We ran DFT-PBEsol on a (010) slab of disodium sulfate-V (d<sub>slab</sub> = 7.3 Å) and found that its theoretical E<sub>gap</sub> is 4.30 eV.
We ran MACE-MPA-0 (machine-learned potential) on orthorhombic CoWP in Pnma, #62 and found that its E<sub>f</sub> is -0.46 eV/atom.
When a (101) thin film of BaCu<sub>2</sub>As<sub>2</sub> (thickness ≈ 8 Å, indices referred to the ordered cell, Sb substituted for the outermost As) is calculated with DFT (LDA) (remark: doubtful), the E<sub>vac</sub> − E<sub>F</sub> is 4.82 eV.
When orthorhombic calcium magnesium silicide in Pnma, #62 is calculated with DFT (LDA) (remark: doubtful: it includes the strain energy of another functional's geometry), the E<sub>f</sub> is -0.50 eV/atom.